Computed values

[PBEsol+SOC] hexagonal europium gold germanide EuAuGe (No. 187) (remark: doubtful): average DOS within approximately ±0.2 eV of the Fermi level = 1.591 states/eV per atom